Calculated properties

compound & symmetry & case & method & result \\
\hline
BiSb₃Se₃Te₃ & Cm, no. 8 & neutral antimony-on-selenium antisite (next to 3 Bi and 3 Sb), calculated in a cell of 30 atoms & PBE+D3(BJ) & average displacement of first-nearest-neighbor atoms away from the defect site 0.027 angstrom; maximum host-atom displacement Δr_max 0.119 angstrom \\
NiCu & P-6m2 & (11-20) surface, 6.2 Å film & SevenNet-0 (machine-learned potential) & surface energy 1.70 J m⁻² \\
4H-Ge & P6₃/mmc, no. 194 & - & hybrid DFT (HSE06) & calculated minimum direct band gap 0.634 eV \\
PdTaNbS₆ & Cm, no. 8 & neutral tantalum self-interstitial, 27-atom supercell, elemental reference states & r2SCAN+D3(BJ) & E_f -0.55 eV \\